Calculated properties

Task: estimate the r²SCAN result for a niobium atom occupying a hafnium lattice site (NbHf) in HfCu₂ [I4/mmm] (substituted fraction x = 1/9).
Answer: density of states within about 0.4 eV of the Fermi level 0.422 states/eV per atom

Q: What does MACE-MPA-0 (machine-learned potential) give for GaAl₂As₃ [Cmc2₁]?
A: The elastic Debye temperature is 333.1 K.

Q: What does LAK give for SiGeO4 [C2221] (remark: doubtful: it includes the strain energy of another functional's geometry)?
A: The energy of mixing from SiO2 and GeO2 in the P212121 structure is 15.93 meV/atom.

Task: estimate the LDA result for a (112̄0)-oriented surface of CaBSi [P6̄m2] (8.8 Å thick film).
Answer: surface energy 1.7 J/m2

Task: estimate the r2SCAN+D3(BJ) result for a neutral S-on-Sn antisite (site 2 of 2) in TiSnS4 [P3m1] (36-atom cell).
Answer: calculated widest gap near the Fermi level 0.662 eV and calculated gap between filled and empty levels 0.662 eV

Q: What does PBEsol give for a bismuth atom occupying a tin lattice site (BiSn) in kesterite-type Cu₂ZnSnSe₄ (substituted fraction x = 1/4)?
A: The substitution energy is 0.9 eV.

Task: estimate the HSE06 result for Mg₅STe₄ [Imm2].
Answer: volume 31 Å³/atom

Q: What does HSE06 give for a (010)-oriented surface of IrPTe [Pmn2₁] (19.6 Å thick film) (remark: doubtful)?
A: The work function is 4.9 eV.